With HSE06 on r2SCAN+rVV10 geometries, we obtain for wurtzite GaN with Zn on 4.17% of the cation sites and O on 4.17% of the anion sites (stress-free, one quasi-random Ga46Zn2N46O2 cell) (remark: this method missed its lab check) a calculated band gap (counting any defect levels) of 3.12 eV.

With HSE06 on r2SCAN+rVV10 geometries, we obtain for rs-ZnO with 41.7 cation% Cd (stress-free, one quasi-random Zn28Cd20O48 cell) (remark: this method missed its lab check) a calculated band gap (counting any defect levels) of 1.54 eV.

With HSE06 on r2SCAN+rVV10 geometries, we obtain for HfO2:Ca (Pca2₁, 3.12% cation-site substitution, 1.56% of O sites vacant for charge balance) (clamped to the polar phase's (001) plane at -3% biaxial strain, in its own lowest orientation, one quasi-random Hf31CaO63 cell) (remark: not checked against measurements) a calculated band gap (counting any defect levels) of 5.23 eV.

With HSE06 on r2SCAN+rVV10 geometries, we obtain for monoclinic (P21/c) ZrO2 with Al on 6.25% of the cation sites, Ga on 6.25% of the cation sites and compensating vacancies on 3.12% of the O sites (stress-free, one quasi-random Zr28Al2Ga2O62 cell) (remark: not checked against measurements) a calculated band gap (counting any defect levels) of 5.24 eV.

With PBEsol, we obtain for nonpolar orthorhombic Pbcn HfO2 co-doped with 3.12% Nb on the cation sublattice and 1.56% N on the anion sublattice (stress-free, one quasi-random Hf31NbO63N cell) (remark: not checked against measurements) a calculated band gap (counting any defect levels) of 3.46 eV.

Calculations on HfO2:La (Pca2₁, 12.5% cation-site substitution, 3.12% of O sites vacant for charge balance) (stress-free, one quasi-random Hf28La4O62 cell) with HSE06 (remark: not checked against measurements; the polar phase is strongly distorted) yield a calculated band gap (counting any defect levels) of 5.66 eV.

With HSE06, we obtain for tetragonal (P42/nmc) Hf0.5Zr0.5O2 with Yb on 12.5% of the cation sites and compensating vacancies on 3.12% of the O sites (stress-free, one quasi-random Hf14Zr14Yb4O62 cell) (remark: not checked against measurements; the tetragonal cell is distorted, and is tetragonal only on average; 4f levels left out) a calculated band gap (counting any defect levels) of 5.63 eV.

With HSE06 on r2SCAN+rVV10 geometries, we obtain for HfO2:Sr (Pca2₁, 3.12% cation-site substitution, 1.56% of O sites vacant for charge balance) ((001) film at +1% biaxial strain, one quasi-random Hf31SrO63 cell, uniform polarization reversal through the tetragonal structure) (remark: the tetragonal structure is no minimum here, so the path may pass by others) a calculated band gap (at the transition state) of 5.54 eV.

With r2SCAN+rVV10, we obtain for the 180° wall between polar domains on the (21-30) plane of wurtzite GaN (an IDB* with a kink every 2½ cells, whose step moves those kinks, at -1% biaxial strain across the polar axis) (remark: not checked against measurements; small changes of the gap are unreliable) a calculated band gap (of a single domain, on the supercell's k-mesh) of 2.41 eV, a calculated band gap (with the walls, on the supercell's k-mesh) of 2.47 eV, a valence band edge relative to a single domain's of -0.02 eV and a conduction band edge relative to a single domain's of 0.04 eV.

With LDA, we obtain for ZrO2:Ga (Pca2₁, 6.25% cation-site substitution, 1.56% of O sites vacant for charge balance) ((001) film at -1% biaxial strain, one quasi-random Zr30Ga2O63 cell) (remark: not checked against measurements) a calculated band gap (counting any defect levels) of 3.65 eV.

Calculations on the 180° wall between polar domains on the (31-40) plane of wurtzite BeO (an IDB* with a kink every 3½ cells, whose step moves those kinks, at +2% biaxial strain across the polar axis) with r2SCAN+rVV10 (remark: not checked against measurements; small changes of the gap are unreliable) yield a calculated band gap (of a single domain, on the supercell's k-mesh) of 8.10 eV, a calculated band gap (with the walls, on the supercell's k-mesh) of 8.00 eV, a valence band edge relative to a single domain's of 0.06 eV and a conduction band edge relative to a single domain's of -0.03 eV.

With r2SCAN, we obtain for layered hexagonal phase of GaN with hafnium on 6.25% of the cation sites and a compensating cation-vacancy concentration of 2.08% of those sites, constrained to stay flat (stress-free, one quasi-random Ga44Hf3N48 cell) (remark: the same calculation in HSE06 missed its lab check) a calculated band gap (counting any defect levels) of 1.78 eV.

Calculations on a brookite TiO2 supercell of 8 formula units with 2 Ti replaced by Al and 1 O removed (one quasi-random cell, stress-free, space group P1) with HSE06 on r2SCAN+rVV10 geometries (remark: not checked against measurements; the brookite cell's phonons weren't tested) yield a calculated band gap of 4.17 eV.

With HSE06 on r2SCAN+rVV10 geometries, we obtain for the 180° wall between polar domains on the (10-10) plane of wurtzite AgI (the zigzag inversion boundary IDB*) (remark: not checked against measurements; small changes of the gap are unreliable) a calculated band gap (of a single domain, on the supercell's k-mesh) of 2.53 eV, a calculated band gap (with the walls, on the supercell's k-mesh) of 2.42 eV, a valence band edge relative to a single domain's of -0.04 eV and a conduction band edge relative to a single domain's of -0.15 eV.

Calculations on polar orthorhombic (Pca21) Hf0.25Zr0.75O2 with Ce on 3.12% of the cation sites (stress-free, one quasi-random Zr24Hf7CeO64 cell, uniform polarization reversal with oxygen crossing the cation planes, through Pbcm) with HSE06 on r2SCAN+rVV10 geometries yield a calculated band gap (at the transition state) of 4.01 eV.

Calculations on monoclinic (P21/c) ZrO2 with Y on 12.5% of the cation sites and Mo on 6.25% of the cation sites (stress-free, one quasi-random Zr26Y4Mo2O64 cell) with HSE06 (remark: not checked against measurements) yield a calculated band gap (counting any defect levels) of 3.25 eV.

Calculations on an In2S3 monolayer (α-In2Se3 prototype) (at -2% biaxial strain, relaxed from a polar start, fourfold metal below and sixfold above) with PBEsol with spin-orbit coupling (remark: not checked against measurements; another form is lower than the polar one) yield a calculated band gap of 1.20 eV.

With r2SCAN+rVV10, we obtain for a 180° domain wall of (100) orientation in ZrO2 in its polar orthorhombic Pca2_1 structure (with the tetragonal pattern kept and the polar layers shifted by half a cell, strained across the polar axis by -1.5% along a and 0% along b) (remark: not checked against measurements) a calculated band gap (of a single domain, on the supercell's k-mesh) of 4.42 eV, a calculated band gap (with the walls, on the supercell's k-mesh) of 4.40 eV, a valence band edge relative to a single domain's of 0.01 eV and a conduction band edge relative to a single domain's of -0.01 eV.

Calculations on the 180° wall between polar domains on the (11-20) plane of wurtzite SiC (the armchair inversion boundary, at +2% biaxial strain across the polar axis) with r2SCAN+rVV10 (remark: not checked against measurements; small changes of the gap are unreliable) yield a calculated band gap (of a single domain, on the supercell's k-mesh) of 2.74 eV, a calculated band gap (with the walls, on the supercell's k-mesh) of 2.72 eV, a valence band edge relative to a single domain's of 0.11 eV and a conduction band edge relative to a single domain's of 0.09 eV.

Calculations on non-polar orthorhombic (Pbcn) Hf0.5Zr0.5O2 with Mo on 12.5% of the cation sites and compensating vacancies on 6.25% of the cation sites (stress-free, one quasi-random Zr14Hf12Mo4O64 cell) with LDA (remark: not checked against measurements) yield a calculated band gap (counting any defect levels) of 1.87 eV.

With HSE06 on r2SCAN+rVV10 geometries, we obtain for monoclinic (P21/c) Hf0.5Zr0.5O2 with Si on 9.38% of the cation sites (stress-free, one quasi-random Zr15Hf14Si3O64 cell) (remark: not checked against measurements; the monoclinic phase is strongly distorted) a calculated band gap (counting any defect levels) of 5.67 eV.

With r2SCAN, we obtain for rs-GaN with 8.33 cation% Er (stress-free, one quasi-random Ga44Er4N48 cell) (remark: the same calculation in HSE06 missed its lab check; 4f levels left out) a calculated band gap (counting any defect levels) of 1.09 eV.

Calculations on layered hexagonal (held flat) AlN with Zn on 12.5% of the cation sites and Hf on 12.5% of the cation sites (stress-free, one quasi-random Al36Zn6Hf6N48 cell) with HSE06 on r2SCAN+rVV10 geometries (remark: this method missed its lab check) yield a calculated band gap (counting any defect levels) of 2.47 eV.

With r2SCAN+rVV10, we obtain for perovskite BaTiO3 ((001) film at +2% biaxial strain, space group Amm2) (remark: not checked against measurements) a calculated band gap of 2.72 eV.

Calculations on Gd-doped antipolar orthorhombic Pbca Hf0.5Zr0.5O2 with 6.25% Gd on the cation sites and 1.56% charge-compensating O vacancies on the O sites (clamped to the polar phase's (111) plane at +3% biaxial strain, in its own lowest orientation, one quasi-random Hf15Zr15Gd2O63 cell) with LDA (remark: not checked against measurements; 4f levels left out) yield a calculated band gap (counting any defect levels) of 3.82 eV.

With DD-PBE0 on r2SCAN+rVV10 geometries, we obtain for rutile TiO2 with 2 Y for Ti and 1 O vacancy in 8 formula units (lowest arrangement found, (110) film clamped to the lattice of MoO2, space group P1) (remark: not checked against measurements; the rutile cell is partly reconstructed; functionals give different space groups; for one orientation of the dopants) a calculated band gap of 4.43 eV.

Calculations on the 180° domain wall on (100) in polar orthorhombic (Pca21) HfO2 (with the tetragonal pattern kept and the polar layers in register, at -3% biaxial strain across the polar axis) with r2SCAN+rVV10 (remark: not checked against measurements) yield a calculated band gap (of a single domain, on the supercell's k-mesh) of 4.89 eV, a calculated band gap (with the walls, on the supercell's k-mesh) of 4.75 eV, a valence band edge relative to a single domain's of 0.03 eV and a conduction band edge relative to a single domain's of -0.10 eV.

With HSE06 on r2SCAN+rVV10 geometries, we obtain for a parallel bilayer of SnS2 on ZrS2 in AbC BcA stacking (sites lettered from the bottom, anions in capitals, strained to a common lattice) (remark: not checked against measurements) a calculated band gap of 1.92 eV.